- MgCdCu2O4 (space group P4mm), at 5 GPa: r2SCAN+rVV10 lattice constant a 3.849 Å, c 6.175 Å, mass density 5.951 g/cm3, average nearest-neighbor distance 1.973 Å, minimum distance from Mg to its nearest neighbors 1.927 Å, longest Mg bond length in the first coordination shell 1.927 Å
- Sc2Nb2AuCu (space group Cm), +0.75% biaxial strain in the (001) plane: DFT (PBEsol) lattice constant a 11.22 Å, unit cell dimension b 3.031 Å, c 6.472 Å, mass density 8.327 g/cm3, average nearest-neighbor distance 2.719 Å, minimum distance from Au to its nearest neighbors 2.774 Å